When CdTe (cubic, F-43m) is measured, the electron affinity is 4.28 eV. With SCAN, we obtain for a wurtzite CdTe(11-20) slab (P6_3mc, No. 186) (9.2 Å thick film) a CBM depth below vacuum of 3.6 eV.

With PBEsol, we obtain for a diamond cubic Si(001) slab (slab thickness 12.2 Å, H-passivated) a CBM depth below vacuum of 4.0 eV.

With r2SCAN+D3(BJ), we obtain for a two-dimensional (2D) nanosheet of Hf4S5Se3 (Cm, No. 8) (1L) a CBM depth below vacuum of 5.0 eV.

Calculations on the (11-20) surface of Si2CGe (R3m) (3.5 Å film) with WC yield a CBM depth below vacuum of 4.2 eV.

Calculations on a two-dimensional (2D) nanosheet of MoWS4 (Cm, No. 8) (3L) with PBE+D3(BJ) (remark: doubtful) yield a CBM depth below vacuum of 4.1 eV.

With PBEsol, we obtain for a MgCdSe2(11-20) slab (R3m, No. 160) (4.3 Å thick film) a CBM depth below vacuum of 3.7 eV.

Calculations on a Ge2STe(010) slab (Cm, No. 8) (6.0 Å thick film) with PBEsol yield a CBM depth below vacuum of 4.2 eV.

With LDA, we obtain for a zincblende GaBi(110) slab (F-43m, No. 216) (8.9 Å thick film) a CBM depth below vacuum of 4.0 eV.

Calculations on a wolframite-type InNbO4(001) slab (7.8 Å thick film) with PBE0@PBE yield a CBM depth below vacuum of 3.2 eV.

With rev-vdW-DF2, we obtain for a two-dimensional (2D) nanosheet of HfPtS2Se2 (Pm, No. 6) (2L) (remark: doubtful) a CBM depth below vacuum of 5.7 eV.

With PBEsol, we obtain for an In4GaAlN6(010) slab (Cm, No. 8) (15.3 Å thick film) a CBM depth below vacuum of 4.6 eV.

With r2SCAN+D3(BJ), we obtain for a two-dimensional (2D) nanosheet of InTeI (P2_1/c, No. 14) (2L) a CBM depth below vacuum of 4.1 eV.

In experiments on SnO2 (P42/mnm), the electron affinity is 4.9 eV. Calculations on the (110) surface of rutile SnO2 (P42/mnm) (16.8 Å film) with HSE06@PBE yield a CBM depth below vacuum of 6.5 eV.

When SiO2 (amorphous) is measured, the electron affinity is 0.9 eV (298 K). Calculations on the (100) surface of alpha-cristobalite SiO2 (P41212) (10.1 Å film) with AM05 yield a CBM depth below vacuum of 4.7 eV.

Calculations on a rutile-type CaBr2(001) slab (4.4 Å thick film) with r²SCAN yield a CBM depth below vacuum of 2.2 eV.

As measured, WO3 (P21/c) has an electron affinity of 6.4 eV. With PBE, we obtain for a tetragonal WO3(100) slab (P4/ncc, No. 130) (5.3 Å thick film) a CBM depth below vacuum of 5.7 eV.